Task: estimate the HSE06 hybrid DFT result for Vac_Te⁰ (next to 3 Mo) in WMo3S2Te6 in Imm2, #44 (24-atom cell, chemical potentials of the pure elements) (remark: doubtful: it includes the strain energy of another functional's geometry).
Answer: formation energy 2.7 eV

Q: What does HSE06 hybrid DFT give for a neutral Te-on-Zn antisite (next to 2 S and 2 Te) in Zn3STe2 in C222 (24-atom cell, from the pure elements)?
A: The formation energy is 2.4 eV.

Task: estimate the PET-OMAD-S (machine-learned potential) result for Vac_La⁰ in La2PtPdP2 in P-6m2, #187 (24-atom cell, chemical potentials of the pure elements).
Answer: formation energy 4.8 eV

Task: estimate the HSE06 hybrid DFT result for a neutral Au vacancy in PtAu in P4/nmm (36-atom cell, Au-rich) (remark: doubtful: it includes the strain energy of another functional's geometry).
Answer: formation energy 0.9 eV